Q: What does PET-OMat-S+D3(BJ) (machine-learned potential) give for neutral In on the Na site (5-fold site) in Na₂In₂SiS₆ in Cc (44-atom cell, from the pure elements)?
A: The formation enthalpy is 2.14 eV.

Q: What does DFT-r2SCAN give for Hf on the Zr site (site 3 of 3) in Zr₅Ru₆Al in C2/m (1 in 10)?
A: The lattice parameter a is 7.885 Å, the cell parameter along the b axis is 13.64 Å, the c is 4.543 Å, the average distance from the impurity site to the 8 nearest atoms is 2.783 Å and the volume change per atom is -0.222 %.

Q: What does HSE06+D3 give for a sheet of TeS₂ in C2 (1 layer)?
A: The electron affinity is 3.55 eV.

Task: estimate the DFT-r2SCAN result for a neutral vacant Sn site (site 1 of 3) in Sn₃Si₄C₃ in Cm (30-atom cell).
Answer: maximum change in position of a host atom 2.365 Å

Q: What does r2SCAN+D3(BJ)-ATM give for the (110) face of Nb₃Ir₄Zn in P4/mmm (10.1 Å film)?
A: The surface energy per unit area is 2.93 J/m^2.

Task: estimate the rVV10 result for Na on the Ta site (site 1 of 2) in 6R-TaSe₂ in R3m (1 in 8).
Answer: energy of substitution 1.46 eV

Q: What does mTASK give for Rb₄Li₄SeSTe₂ in I4mm (remark: doubtful)?
A: The hole effective mass mh* harmonically averaged over directions is 1.114 mₑ.

Task: estimate the DFT-PBEsol result for a sheet of Ga₃TeSeS (remark: doubtful).
Answer: electron affinity 3.77 eV